Relaxed structures from a DFT study of Ge on C's site at the 30° Shockley partial in C (Fd-3m)

They can include metastable forms and reference structures, such as a clean host or a free molecule. Learned potentials proposed many of the starting structures, and made any amorphous part.

The defect in the perfect supercell (C575Ge, charge +2), relaxed in r2SCAN:
576
Lattice="13.0796 -12.3316 0 13.0796 12.3316 0 0 0 10.0687" pbc="T T T"
C 13.08 -10.788 0
C 14.531 -10.279 0.001
C 10.173 -8.729 0
C 14.529 -8.736 0
C 11.625 -8.22 0.001
C 15.979 -8.228 0.002
C 7.266 -6.676 -0.001
C 11.624 -6.678 -0.001
C 15.975 -6.685 0.002
C 8.718 -6.166 0
C 13.075 -6.168 0.001
C 17.422 -6.177 0.006
C 8.719 -4.623 -0.001
C 13.073 -4.624 0
C 17.397 -4.625 0.021
C 5.814 -4.112 0
C 10.171 -4.112 0.001
C 14.523 -4.113 0.002
C 18.831 -4.124 0.017
C 5.814 -2.568 -0.001
C 10.172 -2.569 -0.001
C 14.527 -2.569 0
C 23.259 -2.561 0.007
C 2.909 -2.057 0
C 7.266 -2.058 0
C 11.624 -2.058 0.001
C 15.979 -2.056 0.002
C 20.335 -2.001 0.016
C 2.908 -0.514 -0.001
C 7.267 -0.515 -0.001
C 11.626 -0.516 -0.001
C 15.983 -0.512 0
C 20.334 -0.475 0.018
C 24.711 -0.507 0
C 0.003 0 0.001
C 4.36 -0.004 0.001
C 8.72 -0.004 0.001
C 13.079 -0.003 0.001
C 17.435 0.003 0.001
C 21.802 0.016 0.005
C 4.359 1.538 0
C 8.721 1.538 0
C 13.081 1.54 -0.001
C 17.438 1.546 0
C 21.8 1.554 0.001
C 5.812 2.048 0.002
C 10.175 2.047 0.001
C 14.533 2.053 0.001
C 18.89 2.062 0.002
C 23.254 2.061 0.001
C 5.809 3.589 0.001
C 10.178 3.588 0.002
C 14.535 3.596 -0.001
C 18.892 3.603 -0.001
C 7.265 4.101 0.003
C 11.631 4.103 0.002
C 15.987 4.11 0.001
C 20.345 4.113 0.001
C 7.262 5.643 0.007
C 11.635 5.646 0.002
C 15.989 5.653 -0.001
C 8.745 6.123 0.041
C 13.086 6.161 0.001
C 17.441 6.165 0
C 13.09 7.706 0.001
C 10.22 8.208 0.041
C 14.539 8.219 0
C 14.537 9.763 -0.001
C 11.632 10.278 0.002
C 8.83 7.631 0.18
C 12.353 -10.276 1.26
C 12.351 -8.733 1.258
C 16.71 -8.738 1.259
C 9.445 -8.219 1.26
C 13.803 -8.223 1.26
C 9.445 -6.677 1.258
C 13.801 -6.68 1.259
C 18.159 -6.685 1.26
C 6.54 -6.166 1.259
C 10.897 -6.166 1.259
C 15.25 -6.17 1.262
C 6.541 -4.622 1.258
C 10.897 -4.623 1.258
C 15.243 -4.625 1.264
C 19.613 -4.632 1.263
C 7.992 -4.112 1.259
C 12.348 -4.113 1.26
C 16.687 -4.114 1.269
C 21.088 -4.124 1.31
C 3.636 -2.569 1.258
C 7.993 -2.569 1.258
C 12.35 -2.57 1.258
C 16.704 -2.568 1.26
C 21.078 -2.561 1.263
C 5.088 -2.058 1.259
C 9.445 -2.058 1.259
C 13.802 -2.057 1.26
C 18.159 -2.054 1.261
C 22.53 -2.051 1.263
C 0.73 -0.512 1.258
C 5.088 -0.515 1.258
C 9.447 -0.516 1.258
C 13.805 -0.514 1.258
C 18.162 -0.506 1.26
C 22.528 -0.505 1.26
C 2.181 -0.002 1.259
C 6.54 -0.005 1.259
C 10.9 -0.005 1.259
C 15.257 -0.001 1.26
C 19.612 0.02 1.268
C 23.982 0.003 1.26
C 2.18 1.541 1.258
C 6.54 1.537 1.259
C 10.902 1.536 1.258
C 15.259 1.542 1.258
C 23.98 1.546 1.258
C 19.615 1.556 1.263
C 7.993 2.047 1.26
C 12.355 2.05 1.26
C 3.632 2.051 1.26
C 16.711 2.056 1.259
C 21.071 2.062 1.261
C 7.995 3.588 1.261
C 12.358 3.592 1.259
C 16.714 3.599 1.258
C 21.072 3.603 1.259
C 5.083 4.104 1.26
C 9.456 4.086 1.271
C 13.809 4.107 1.26
C 18.165 4.113 1.259
C 9.462 5.614 1.278
C 13.813 5.65 1.258
C 18.167 5.655 1.258
C 6.535 6.157 1.264
C 10.915 6.153 1.267
C 15.264 6.164 1.259
C 10.942 7.706 1.277
C 15.266 7.707 1.258
C 12.377 8.217 1.271
C 16.716 8.22 1.259
C 12.362 9.764 1.261
C 13.811 10.276 1.26
C 13.08 -10.789 2.517
C 14.532 -10.278 2.518
C 10.172 -8.731 2.517
C 14.531 -8.735 2.517
C 11.624 -8.222 2.518
C 15.983 -8.225 2.518
C 7.266 -6.676 2.516
C 11.623 -6.678 2.517
C 15.981 -6.681 2.518
C 8.718 -6.166 2.518
C 13.074 -6.168 2.518
C 17.433 -6.17 2.519
C 8.719 -4.623 2.516
C 13.072 -4.624 2.518
C 17.43 -4.626 2.519
C 5.815 -4.112 2.517
C 10.17 -4.112 2.518
C 14.522 -4.113 2.52
C 18.887 -4.115 2.519
C 5.815 -2.569 2.516
C 10.172 -2.569 2.516
C 14.528 -2.569 2.518
C 18.891 -2.568 2.516
C 23.259 -2.566 2.519
C 2.91 -2.057 2.518
C 7.266 -2.058 2.518
C 11.624 -2.059 2.518
C 15.981 -2.056 2.519
C 20.345 -2.052 2.519
C 2.909 -0.514 2.517
C 7.267 -0.516 2.517
C 11.626 -0.517 2.516
C 15.983 -0.512 2.517
C 20.344 -0.505 2.518
C 24.709 -0.511 2.517
C 0.002 0 2.518
C 4.361 -0.003 2.518
C 8.72 -0.006 2.518
C 13.079 -0.004 2.518
C 17.435 0.001 2.519
C 21.799 0.004 2.519
C 4.36 1.54 2.517
C 8.722 1.536 2.518
C 13.081 1.539 2.516
C 17.438 1.546 2.517
C 21.799 1.548 2.517
C 5.813 2.05 2.518
C 10.177 2.043 2.521
C 14.533 2.052 2.518
C 18.889 2.062 2.52
C 23.252 2.057 2.518
C 5.812 3.593 2.517
C 10.18 3.581 2.522
C 14.536 3.596 2.516
C 18.892 3.603 2.517
C 7.266 4.102 2.519
C 11.632 4.101 2.52
C 15.988 4.11 2.518
C 20.345 4.113 2.518
C 7.267 5.645 2.52
C 11.638 5.645 2.52
C 15.99 5.653 2.516
C 8.724 6.152 2.527
C 13.089 6.161 2.52
C 17.441 6.166 2.517
C 8.722 7.706 2.546
C 13.098 7.707 2.521
C 17.444 7.709 2.516
C 10.185 8.219 2.526
C 14.544 8.219 2.52
C 14.539 9.763 2.517
C 11.632 10.277 2.519
C 12.352 -10.277 3.776
C 12.351 -8.734 3.775
C 16.711 -8.737 3.775
C 9.445 -8.22 3.776
C 13.803 -8.223 3.776
C 9.445 -6.677 3.775
C 13.802 -6.68 3.775
C 18.163 -6.682 3.775
C 6.54 -6.165 3.776
C 10.896 -6.167 3.776
C 15.254 -6.169 3.776
C 6.541 -4.622 3.775
C 10.896 -4.623 3.775
C 15.252 -4.625 3.775
C 19.617 -4.627 3.775
C 7.992 -4.112 3.776
C 12.346 -4.113 3.776
C 16.706 -4.113 3.776
C 21.076 -4.115 3.776
C 3.637 -2.568 3.775
C 7.993 -2.569 3.775
C 12.35 -2.57 3.775
C 16.709 -2.568 3.775
C 21.074 -2.566 3.775
C 5.088 -2.057 3.776
C 9.445 -2.059 3.776
C 13.802 -2.057 3.776
C 18.163 -2.056 3.776
C 22.529 -2.054 3.776
C 0.73 -0.512 3.775
C 5.088 -0.514 3.775
C 9.447 -0.517 3.775
C 13.805 -0.514 3.775
C 18.164 -0.511 3.775
C 22.527 -0.509 3.775
C 2.182 -0.002 3.776
C 6.54 -0.004 3.776
C 10.9 -0.007 3.777
C 15.257 -0.001 3.776
C 19.617 0.004 3.776
C 23.98 0.001 3.776
C 2.18 1.541 3.775
C 6.54 1.538 3.775
C 10.903 1.533 3.775
C 15.259 1.542 3.775
C 19.618 1.549 3.775
C 23.98 1.545 3.775
C 7.994 2.048 3.777
C 12.355 2.048 3.777
C 3.633 2.052 3.776
C 16.711 2.056 3.776
C 21.071 2.059 3.776
C 7.995 3.59 3.776
C 12.359 3.591 3.775
C 16.714 3.599 3.775
C 21.072 3.602 3.775
C 5.085 4.106 3.776
C 9.451 4.097 3.777
C 13.811 4.106 3.776
C 18.165 4.114 3.776
C 9.452 5.641 3.775
C 13.815 5.649 3.775
C 18.167 5.656 3.775
C 6.537 6.16 3.776
C 10.907 6.159 3.777
C 15.266 6.163 3.776
C 10.913 7.706 3.774
C 15.271 7.708 3.775
C 12.366 8.219 3.776
C 16.719 8.22 3.776
C 12.36 9.764 3.775
C 13.811 10.276 3.776
C 13.08 -10.789 5.033
C 14.532 -10.278 5.034
C 10.172 -8.731 5.033
C 14.531 -8.735 5.033
C 11.624 -8.221 5.034
C 15.983 -8.225 5.034
C 7.266 -6.676 5.033
C 11.623 -6.678 5.033
C 15.981 -6.681 5.033
C 8.718 -6.165 5.035
C 13.074 -6.168 5.034
C 17.434 -6.17 5.034
C 8.719 -4.623 5.034
C 13.072 -4.624 5.032
C 17.431 -4.626 5.032
C 5.815 -4.112 5.035
C 10.17 -4.112 5.035
C 14.522 -4.113 5.032
C 18.887 -4.114 5.034
C 5.815 -2.569 5.034
C 10.172 -2.569 5.034
C 14.528 -2.569 5.032
C 18.891 -2.568 5.034
C 23.259 -2.566 5.03
C 2.91 -2.057 5.034
C 7.266 -2.058 5.035
C 11.624 -2.059 5.035
C 15.981 -2.055 5.034
C 20.345 -2.052 5.033
C 2.909 -0.514 5.033
C 7.267 -0.516 5.034
C 11.626 -0.517 5.034
C 15.983 -0.512 5.032
C 20.344 -0.505 5.031
C 24.709 -0.511 5.032
C 0.002 0 5.034
C 4.361 -0.003 5.035
C 8.72 -0.006 5.035
C 13.079 -0.004 5.035
C 17.435 0.002 5.033
C 21.799 0.004 5.033
C 4.36 1.54 5.033
C 8.722 1.536 5.033
C 13.081 1.539 5.034
C 17.438 1.546 5.032
C 21.799 1.548 5.032
C 10.177 2.043 5.033
C 5.813 2.05 5.035
C 14.533 2.053 5.035
C 18.889 2.063 5.032
C 23.252 2.057 5.034
C 5.812 3.593 5.033
C 10.18 3.582 5.029
C 14.536 3.596 5.034
C 18.892 3.604 5.032
C 7.266 4.102 5.034
C 11.632 4.101 5.033
C 15.988 4.11 5.035
C 20.345 4.114 5.034
C 7.267 5.646 5.031
C 11.638 5.645 5.03
C 15.99 5.653 5.034
C 8.723 6.152 5.027
C 13.089 6.161 5.033
C 17.441 6.166 5.035
C 8.723 7.706 5.003
C 13.098 7.707 5.028
C 17.444 7.709 5.034
C 10.186 8.219 5.026
C 14.544 8.219 5.032
C 14.539 9.763 5.033
C 11.632 10.277 5.033
C 21.088 -4.124 6.243
C 12.353 -10.276 6.293
C 12.351 -8.733 6.291
C 16.71 -8.738 6.292
C 9.445 -8.219 6.293
C 13.803 -8.223 6.293
C 9.445 -6.676 6.292
C 13.801 -6.68 6.291
C 18.159 -6.685 6.29
C 6.54 -6.165 6.293
C 10.897 -6.166 6.293
C 15.25 -6.17 6.291
C 6.541 -4.622 6.292
C 10.897 -4.623 6.292
C 15.244 -4.625 6.286
C 19.613 -4.632 6.287
C 7.992 -4.112 6.293
C 12.348 -4.113 6.293
C 16.687 -4.114 6.284
C 3.636 -2.568 6.292
C 7.993 -2.569 6.292
C 12.35 -2.57 6.292
C 16.704 -2.567 6.29
C 21.078 -2.56 6.286
C 5.088 -2.058 6.293
C 9.445 -2.058 6.294
C 13.802 -2.057 6.293
C 18.16 -2.053 6.292
C 22.53 -2.051 6.289
C 0.73 -0.512 6.291
C 5.088 -0.515 6.292
C 9.447 -0.516 6.293
C 13.805 -0.514 6.292
C 18.162 -0.506 6.289
C 22.529 -0.505 6.289
C 2.181 -0.002 6.293
C 6.54 -0.005 6.293
C 10.9 -0.005 6.294
C 15.257 -0.001 6.293
C 19.612 0.021 6.284
C 23.982 0.003 6.292
C 2.18 1.541 6.292
C 6.54 1.538 6.292
C 10.902 1.536 6.292
C 15.259 1.542 6.292
C 23.98 1.547 6.291
C 19.615 1.557 6.286
C 7.993 2.047 6.293
C 12.355 2.05 6.293
C 3.632 2.051 6.293
C 16.711 2.056 6.293
C 21.071 2.063 6.291
C 7.995 3.589 6.29
C 12.358 3.592 6.292
C 16.714 3.599 6.292
C 21.072 3.604 6.291
C 5.083 4.104 6.292
C 9.455 4.087 6.283
C 13.809 4.107 6.293
C 18.165 4.113 6.293
C 9.462 5.616 6.273
C 13.813 5.65 6.291
C 18.167 5.655 6.292
C 6.535 6.157 6.29
C 10.914 6.154 6.286
C 15.264 6.164 6.293
C 10.942 7.706 6.271
C 15.266 7.707 6.292
C 12.377 8.217 6.281
C 16.716 8.22 6.293
C 12.362 9.764 6.289
C 13.811 10.276 6.292
C 8.831 7.633 7.368
C 10.173 -8.729 7.55
C 15.976 -6.684 7.548
C 17.423 -6.177 7.547
C 17.398 -4.625 7.53
C 18.831 -4.123 7.536
C 23.26 -2.561 7.542
C 20.335 -1.998 7.536
C 20.333 -0.473 7.53
C 24.711 -0.507 7.549
C 21.802 0.017 7.547
C 21.8 1.555 7.548
C 10.178 3.588 7.549
C 7.261 5.644 7.544
C 11.635 5.646 7.549
C 8.743 6.125 7.516
C 13.09 7.706 7.548
C 10.219 8.208 7.512
C 11.632 10.278 7.55
C 13.08 -10.788 7.55
C 14.532 -10.279 7.551
C 14.529 -8.736 7.55
C 11.625 -8.22 7.551
C 15.98 -8.228 7.551
C 7.266 -6.676 7.551
C 11.624 -6.677 7.55
C 8.718 -6.166 7.552
C 13.075 -6.167 7.551
C 8.719 -4.623 7.551
C 13.073 -4.624 7.55
C 5.814 -4.112 7.552
C 10.171 -4.112 7.552
C 14.523 -4.113 7.55
C 5.814 -2.568 7.551
C 10.172 -2.569 7.551
C 14.528 -2.569 7.55
C 18.881 -2.56 7.551
C 2.909 -2.057 7.552
C 7.266 -2.058 7.552
C 11.624 -2.058 7.552
C 15.979 -2.056 7.551
C 2.908 -0.514 7.551
C 7.267 -0.515 7.551
C 11.626 -0.516 7.551
C 15.983 -0.512 7.55
C 0.003 0 7.551
C 4.36 -0.004 7.552
C 8.72 -0.004 7.552
C 13.079 -0.003 7.552
C 17.435 0.003 7.551
C 4.359 1.538 7.551
C 8.721 1.538 7.551
C 13.081 1.54 7.551
C 17.438 1.546 7.55
C 5.812 2.048 7.551
C 10.175 2.047 7.552
C 14.533 2.053 7.552
C 18.89 2.062 7.55
C 23.254 2.062 7.551
C 5.809 3.59 7.55
C 14.535 3.596 7.551
C 18.892 3.603 7.55
C 7.265 4.102 7.55
C 11.631 4.103 7.551
C 15.987 4.11 7.552
C 20.345 4.113 7.551
C 15.989 5.653 7.551
C 13.086 6.161 7.551
C 17.441 6.166 7.552
C 17.442 7.709 7.551
C 14.539 8.219 7.552
C 14.537 9.763 7.55
C 12.356 -10.271 8.81
C 12.353 -8.73 8.809
C 16.703 -8.747 8.809
C 9.445 -8.219 8.81
C 13.804 -8.222 8.81
C 9.445 -6.676 8.809
C 13.802 -6.679 8.809
C 18.139 -6.715 8.81
C 6.54 -6.166 8.81
C 10.897 -6.166 8.81
C 15.252 -6.17 8.811
C 19.571 -6.207 8.811
C 19.402 -4.699 8.809
C 6.541 -4.622 8.809
C 10.897 -4.623 8.809
C 15.246 -4.624 8.809
C 7.992 -4.112 8.81
C 12.348 -4.113 8.811
C 16.692 -4.112 8.811
Ge 21.071 -4.112 8.811
C 3.636 -2.568 8.809
C 7.993 -2.569 8.809
C 12.35 -2.569 8.809
C 16.703 -2.567 8.809
C 21.073 -2.339 8.807
C 5.088 -2.058 8.81
C 9.445 -2.058 8.811
C 13.802 -2.057 8.811
C 18.157 -2.052 8.81
C 22.545 -2 8.81
C 0.728 -0.513 8.809
C 5.087 -0.514 8.809
C 9.447 -0.515 8.809
C 13.805 -0.514 8.809
C 18.161 -0.505 8.809
C 22.55 -0.474 8.809
C 2.18 -0.004 8.81
C 6.54 -0.004 8.811
C 10.9 -0.005 8.811
C 15.257 -0.001 8.811
C 19.612 0.016 8.81
C 23.991 0.02 8.81
C 2.178 1.538 8.809
C 6.54 1.539 8.81
C 10.902 1.537 8.81
C 15.259 1.542 8.809
C 19.616 1.555 8.809
C 23.986 1.556 8.809
C 3.628 2.046 8.811
C 7.993 2.05 8.811
C 12.354 2.05 8.811
C 16.711 2.056 8.81
C 21.072 2.061 8.81
C 7.994 3.594 8.81
C 12.357 3.593 8.809
C 16.713 3.599 8.809
C 21.072 3.603 8.809
C 5.07 4.089 8.811
C 9.451 4.101 8.811
C 13.809 4.107 8.811
C 18.165 4.113 8.81
C 9.459 5.643 8.81
C 13.812 5.651 8.809
C 18.167 5.655 8.809
C 10.909 6.157 8.811
C 15.263 6.164 8.81
C 10.913 7.699 8.809
C 15.265 7.708 8.809
C 12.361 8.217 8.81
C 16.716 8.22 8.81
C 12.356 9.763 8.809
C 13.809 10.274 8.81
C 18.881 -2.561 10.067
C 17.442 7.709 10.068
